Calculated properties

TASK predicts that an O vacancy near the interface of amorphous Al2O3 on bixbyite In2O3(001) (0.0 Å into the bixbyite In2O3 from interface 1) (remark: one site in one model; a metastable level in HSE06; the same calculation in HSE06 missed its lab check) has a transition level above valence band of bixbyite In2O3 (+2/+1) of 2.03 eV and a transition level above valence band of bixbyite In2O3 (+1/0) of 1.30 eV.